formula & system & theory & remark & result \\
\hline
pair of neutral F and Mn atoms in vacuum & lowest potential curve found, separated-atom asymptote set to zero & scalar-relativistic Hartree-Fock & not checked against measurements & interatomic potential at 0.9 Å 54.63 eV; interatomic potential at 1 Å 35.47 eV; interatomic potential at 1.1 Å 21.10 eV; interatomic potential at 1.2 Å 11.78 eV; interatomic potential at 1.3 Å 5.813 eV; interatomic potential at 1.4 Å 1.673 eV \\
t-phase HfO2 (space group P42/nmc) & +1% biaxial strain relative to the polar phase's (001) plane, lowest-energy orientation for this phase & DFT-LDA & not checked against measurements & mean electronic dielectric constant 5.17 \\